Simulation summary

r2SCAN+U run on KBaNpO₄ [I4mm] finished: magnetization M = 0.0 μB/atom
r²SCAN run on Sc3MgZr2 [P4/mmm] finished: density of states at the Fermi level = 1.11 per eV per atom